{"compound": "tetragonal Cu2Nb2GeSi", "space_group": "No. 99", "method": "r²SCAN", "mean energy for a set of vacant lattice sites [eV]": 1.76}
{"compound": "monoclinic RuC2O2I2", "space_group": "No. 15", "method": "HSE", "calculated minimum direct band gap [eV]": 3.24, "calculated electronic band gap Eg with SOC included [eV]": 3.07}
{"compound": "hexagonal BePt5Mg3", "space_group": "No. 189", "method": "r²SCAN", "formation energy per atom [eV/atom]": -0.8}
{"compound": "MnP-type RuP", "method": "HSE", "calculated bandgap [eV]": 0.0}
{"compound": "monoclinic GeSi", "space_group": "No. 4", "method": "r²SCAN", "bulk elastic modulus [GPa]": 84}
{"compound": "monoclinic ZnCs4Se3", "space_group": "No. 11", "method": "the Bethe-Salpeter equation (on r2SCAN's bands)", "lowest singlet exciton binding energy from the Bethe–Salpeter equation [eV]": 0.462, "energy separation from S1 to the first bright excitonic state [meV]": 212, "offset above S1 of the lowest singlet exciton that is not optically dark [meV]": 212, "total oscillator strength of the lowest bright exciton [per nm³]": 0.55, "oscillator strength of the first bright exciton along its strongest polarization direction [per nm³]": 1.6, "energy of the lowest singlet exciton relative to the lowest triplet [meV]": 63.8}
{"compound": "orthorhombic TaAlRbO3F3", "space_group": "No. 24", "method": "HSE", "calculated bandgap [eV]": 6.1}
{"compound": "In2GaAs3", "space_group": "Imm2", "method": "r²SCAN", "formation energy per atom [eV/atom]": -0.4}
{"compound": "trigonal Ti2MgN3", "space_group": "No. 164", "method": "GGA-PBEsol", "calculated density [g/cm³]": 4.71, "energy above the lowest-energy combination of other phases [meV per atom]": -3, "DOS(EF) [per eV per atom]": 0.25}
{"compound": "hexagonal Eu3ClF6", "space_group": "No. 176", "method": "r²SCAN", "bulk elastic modulus [GPa]": 66}
{"compound": "orthorhombic AlCd2LiTe4 (110)", "space_group": "No. 31", "method": "r2SCAN+rVV10", "E_vac − E_VBM (semilocal DFT) [eV]": 5.66, "electron affinity at the semilocal level [eV]": 3.54}
{"compound": "Y3NiSi3", "space_group": "Imm2", "method": "r²SCAN", "calculated density [g/cm³]": 4.77, "energy above the lowest-energy combination of other phases [meV per atom]": 52, "E_coh [eV/atom]": 5.28, "DOS(EF) [per eV per atom]": 0.53}